DFT results

According to HSE06, a Si vacancy with 2 added H atoms near the HfO2/Si(001) interface (depth 3.1 Å in the Si, upper (001) face against HfO2, interface 1) (remark: one site in one model; includes a wider rearrangement of the stack; its rebonding leaves an atom further out short of a bond; not checked against measurements) has a binding energy (positive if bound) relative to 2 separate atoms of interstitial H 7.9 Å into the Si (Fermi level at mid-gap of Si) of 3.70 eV.